Simulation summary

Q: What does a mean-field microkinetic model on r2SCAN+rVV10//rev-vdW-DF2 (worse than guessing on published processes) give for thermal-mode ALD Co on Co(0001) (precursor: CoH(PF3)4, co-reactant: (CH3)2NNH2) (doses: 10 Pa for 2 s then 100 Pa for 10 s, with 5 s purges) (remark: this model missed its lab check; saturation is unsure, as dense layers rebuild the surface; unlimited, CVD-like growth from an endless supply of gas, with solid Co2P favoured)?
A: The net Co growth per cycle at 300 °C is 0.72 atoms/nm².

Q: What does a mean-field microkinetic model on optB88-vdW//rev-vdW-DF2 (worse than guessing on published processes) give for thermal ALD of CoSi2 on Co/Si-terminated CoSi2(110) from Co(EtCp)2, then Si2H6 (doses: 10 Pa for 2 s then 100 Pa for 10 s, with 5 s purges) (remark: this model missed its lab check; growth from the precursor alone may be false; the model has no sink for the precursor's carbon, so any that stays limits growth; no growth of CoSi2, with solid C favoured; that may be false, as this functional puts deposition too far uphill)?
A: The net Co growth per cycle at 200 °C is 0.00 atoms/nm², the net Si growth per cycle at 200 °C is 0.00 atoms/nm², the net Co growth per cycle at 300 °C is 0.0071 atoms/nm², the net Si growth per cycle at 300 °C is 0.014 atoms/nm², the net Co growth per cycle at 400 °C is 0.00 atoms/nm² and the net Si growth per cycle at 400 °C is 0.00 atoms/nm².